## HfNb3Zn4 (I4/mmm)
vdW-DF-cx results
cell volume per atom: 15.9 Å^3/atom

## CsLaS2 (R-3m)
DFT-PBEsol results
cell volume per atom: 31.5 Å^3/atom

## BaMgAl3 (I-4m2), +2% uniaxial strain along [100], other dimensions held
DFT-r2SCAN results
minimum optical phonon frequency ω_min at the Γ point (imaginary modes negative): 106.9 cm^-1

## Ge4S7O (P1)
r2SCAN+rVV10 results
cell volume per atom: 22.3 Å^3/atom

## TiCoIrSn (I-4m2)
DFT-PBEsol results
G_H: 79.82 GPa
Hill-averaged Young's modulus: 212.9 GPa
elastic constant C11: 272.3 GPa
elastic constant C12: 184.1 GPa
elastic constant C13: 169.7 GPa
elastic constant C33: 331.7 GPa

## Cs3RbO4 (C2)
DD-RSH-CAM results
computed energy band gap: 5.43 eV

## CsBaGaCl6 (P312)
PBEsol+D3(BJ) results
remark: doubtful
reciprocal of the direction-averaged inverse hole effective mass: 2.004 m₀

## Co2Cd2Ge (P-3m1)
DFT-HSE06 results
cell volume per atom: 15.8 Å^3/atom

## YAgSe2 (C2/m)
DFT-PBEsol results
average electron effective mass: 0.94 m₀

## CdS (C2)
rVV10 results
highest phonon frequency at q = 0 for the cell used in the calculation: 292.1 cm^-1

## Sr2SSe (P4/mmm)
PBEsol+D3(BJ) results
cell volume per atom: 27.3 Å^3/atom

## Sr3BiBr3 (Pm-3m)
PET-MAD-S 1.6 (machine-learned potential) results
ΔE_f: -2.05 eV/atom

## potassium hexafluorotantalate (KTaF6) (Fm-3m), on the lattice of RbTaF6
DFT-HSE06 results
computed minimum direct energy gap: 8.658 eV

## Mo4STe7 (P3m1), -2% uniaxial strain along [0001]
rVV10 results
remark: without LO-TO splitting
highest Γ-point phonon frequency: 345 cm^-1

## HfTiNi3W (R3m)
DFT-HSE06 results
computed energy band gap: 0.00 eV

## SrHg2Al2 (I4/mmm)
DFT-r2SCAN results
ΔE_f: -0.36 eV/atom